Simulation summary

PBE gives the (100) surface of orthorhombic MgGeN2 [Pna21] (8.3 Å film) an ionization potential (IP) of 4.85 eV. PBE predicts that the (11$\bar{2}$0) surface plane of InAlPAs [R3m, rhombohedral] (thickness t = 8.2 Å) has an ionization potential (IP) of 5.31 eV. PBE gives the (11-20) surface of Pb4SnSe5 [R-3m] (8.6 Å film) an ionization potential (IP) of 4.56 eV. PBE gives the (001) surface plane of Sc$_2$AlN$_3$ [I4/mmm, tetragonal] (thickness t = 13.1 Å) an ionization potential (IP) of 3.10 eV. PBEsol+D3 predicts that the (100) surface of Al2NP [P-4m2] (5.3 Å film) has an ionization potential (IP) of 4.55 eV. PBE+D3 gives the (110) surface plane of chalcopyrite MgSnAs$_2$ (thickness t = 6.5 Å) an ionization potential (IP) of 5.08 eV. vdW-DF-cx predicts that the (110) surface plane of cubic GaN (thickness t = 9.7 Å) has an ionization potential (IP) of 5.88 eV. Experiment gives GaN (P63mc) an ionisation energy of 7.5 eV (p-type; sum of electron affinity and band gap). PBE+D3(BJ) predicts that the (11$\bar{2}$0) surface plane of Al$_5$P$_3$As$_2$ [R3m, rhombohedral] (thickness t = 5.9 Å) has an ionization potential (IP) of 5.45 eV. revPBE+D3(BJ) predicts that the (100) surface plane of Ga$_2$BAs$_3$ [Imm2, orthorhombic] (thickness t = 3.8 Å) has an ionization potential (IP) of 5.07 eV. r2SCAN+D3(BJ)-ATM gives the (11$\bar{2}$0) surface plane of ferroelectric LiTaO$_3$ (thickness t = 7.8 Å) an ionization potential (IP) of 7.34 eV. r2SCAN+rVV10+SOC gives the (010) surface plane of InI [Cmcm, orthorhombic] (thickness t = 6.2 Å) an ionization potential (IP) of 4.95 eV. PBEsol gives a (110) film of MgSiN2 (about 10 Å thick (on the ordered crystal's own axes)) an ionization potential (IP) of 5.36 eV.